Calculated properties

r2SCAN+rVV10 gives Al2SiTe (space group I-42d, No. 122) a calculated density of 3.32 g/cm^3, a ΔE vs. competing phases of 42 meV atom⁻¹ and a cohesive energy of 3.88 eV per atom.
r2SCAN+U gives CeNi(BO3)2 (space group R-3, No. 148) an elongation of the equilibrium morphology of 1, an equilibrium crystal shape (ECS) flatness of 1.36, a surface area fraction of the dominant form on the equilibrium crystal shape of 75 %, a Wulff-averaged surface energy of 0.86 J/m2 and a formation energy at a particle size of 5 nm of -2.617 eV per atom.